* Y2Mn2O7 (Fd-3m): Boltzmann equation in r2SCAN+U (remark: without scattering by spins) ratio of maximum to minimum directional lattice thermal conductivity at 300 K from the Boltzmann transport equation with r2SCAN+U 1.00, lowest directional κ_L at 300 K (r²SCAN+U) 5.82 W/(m K), orientation-averaged phonon thermal conductivity at T = 300 K from r²SCAN+U Boltzmann transport calculations 5.82 W/(m K)
* SnVO4 (Cmmm): Boltzmann equation in r2SCAN+U (remark: without scattering by spins) ratio of maximum to minimum directional lattice thermal conductivity at 300 K from the Boltzmann transport equation with r2SCAN+U 1.73, smallest principal value of the lattice thermal conductivity tensor at 300 K from the Boltzmann transport equation with r²SCAN+U 16.27 W/(m K), r2SCAN+U direction-averaged lattice thermal conductivity κ_L at 300 K 22.3 W/(m K)
* CrVO4-type VPO4 (Cmcm): Boltzmann equation in r2SCAN+U (remark: without scattering by spins) ratio of maximum to minimum directional lattice thermal conductivity at 300 K from the Boltzmann transport equation with r2SCAN+U 1.41, smallest principal value of the lattice thermal conductivity tensor at 300 K from the Boltzmann transport equation with r²SCAN+U 18.22 W/(m K), r2SCAN+U direction-averaged lattice thermal conductivity κ_L at 300 K 21.2 W/(m K)
* LiMnVO4 (#63): Boltzmann equation in r2SCAN+U (remark: without scattering by spins) ratio of maximum to minimum directional lattice thermal conductivity at 300 K from the Boltzmann transport equation with r2SCAN+U 1.26, smallest principal value of the lattice thermal conductivity tensor at 300 K from the Boltzmann transport equation with r²SCAN+U 5.54 W/(m K), orientation-averaged phonon thermal conductivity at T = 300 K from r²SCAN+U Boltzmann transport calculations 6.19 W/(m K), κ_l,avg at T = 300 K and grain size d = 50 nm from r²SCAN+U 4.0 W/(m K)
* Sr2MnHfO6 (#87): Boltzmann equation in r2SCAN+U (remark: without scattering by spins) ratio of maximum to minimum directional lattice thermal conductivity at 300 K from the Boltzmann transport equation with r2SCAN+U 1.10, smallest principal value of the lattice thermal conductivity tensor at 300 K from the Boltzmann transport equation with r²SCAN+U 3.98 W/(m K), orientation-averaged phonon thermal conductivity at T = 300 K from r²SCAN+U Boltzmann transport calculations 4.12 W/(m K), κ_l,avg at T = 300 K and grain size d = 20 nm from r²SCAN+U 3.16 W/(m K)
* Na3Co2SbO6 (#12): Boltzmann equation in r2SCAN+U (remark: without scattering by spins) ratio of maximum to minimum directional lattice thermal conductivity at 300 K from the Boltzmann transport equation with r2SCAN+U 1.61, smallest principal value of the lattice thermal conductivity tensor at 300 K from the Boltzmann transport equation with r²SCAN+U 5.42 W/(m K), r2SCAN+U direction-averaged lattice thermal conductivity κ_L at 300 K 7.30 W/(m K)
* Ni2Ge3O8 (#12): Boltzmann equation in r2SCAN+U (remark: without scattering by spins) ratio of maximum to minimum directional lattice thermal conductivity at 300 K from the Boltzmann transport equation with r2SCAN+U 1.69, smallest principal value of the lattice thermal conductivity tensor at 300 K from the Boltzmann transport equation with r²SCAN+U 13.66 W/(m K), r2SCAN+U direction-averaged lattice thermal conductivity κ_L at 300 K 18.6 W/(m K)
* Li2Ni3AlO6 (#5): Boltzmann equation in r2SCAN+U (remark: without scattering by spins) ratio of maximum to minimum directional lattice thermal conductivity at 300 K from the Boltzmann transport equation with r2SCAN+U 1.21, smallest principal value of the lattice thermal conductivity tensor at 300 K from the Boltzmann transport equation with r²SCAN+U 9.28 W/(m K), orientation-averaged phonon thermal conductivity at T = 300 K from r²SCAN+U Boltzmann transport calculations 10.55 W/(m K)
* Bi2NiO6 (#136): Boltzmann equation in r2SCAN+U (remark: without scattering by spins) ratio of maximum to minimum directional lattice thermal conductivity at 300 K from the Boltzmann transport equation with r2SCAN+U 1.04, smallest principal value of the lattice thermal conductivity tensor at 300 K from the Boltzmann transport equation with r²SCAN+U 10.79 W/(m K), orientation-averaged phonon thermal conductivity at T = 300 K from r²SCAN+U Boltzmann transport calculations 10.94 W/(m K), κ_l,avg at T = 300 K and grain size d = 20 nm from r²SCAN+U 3.9 W/(m K)
* Fe7O4(PO4)4 (#2): Boltzmann equation in r2SCAN+U (remark: without scattering by spins) ratio of maximum to minimum directional lattice thermal conductivity at 300 K from the Boltzmann transport equation with r2SCAN+U 1.78, smallest principal value of the lattice thermal conductivity tensor at 300 K from the Boltzmann transport equation with r²SCAN+U 2.12 W/(m K), r2SCAN+U direction-averaged lattice thermal conductivity κ_L at 300 K 2.97 W/(m K)
* Fe2GeO5 (#2): Boltzmann equation in r2SCAN+U (remark: without scattering by spins) ratio of maximum to minimum directional lattice thermal conductivity at 300 K from the Boltzmann transport equation with r2SCAN+U 1.38, smallest principal value of the lattice thermal conductivity tensor at 300 K from the Boltzmann transport equation with r²SCAN+U 7.20 W/(m K), r2SCAN+U direction-averaged lattice thermal conductivity κ_L at 300 K 8.30 W/(m K)
* Fe2WO6 (P42/mnm): Boltzmann equation in r2SCAN+U (remark: without scattering by spins) ratio of maximum to minimum directional lattice thermal conductivity at 300 K from the Boltzmann transport equation with r2SCAN+U 1.12, smallest principal value of the lattice thermal conductivity tensor at 300 K from the Boltzmann transport equation with r²SCAN+U 6.84 W/(m K), orientation-averaged phonon thermal conductivity at T = 300 K from r²SCAN+U Boltzmann transport calculations 7.38 W/(m K), κ_l,avg at T = 300 K and grain size d = 50 nm from r²SCAN+U 4.3 W/(m K)